Ba₄La₃F₁₇ (space group #1), Y_Ba, 1a site (0.43, 0.84, 0.7), most favorable growth conditions for the defect | r²SCAN with HSE06 band edges | formation energy with the Fermi level at midgap: -1.67 eV
antipolar orthorhombic ZrO₂, Ho_Zr, at the allowed chemical potentials that minimize its formation energy | r²SCAN with HSE06 band edges | formation energy with the Fermi level at midgap: -0.05 eV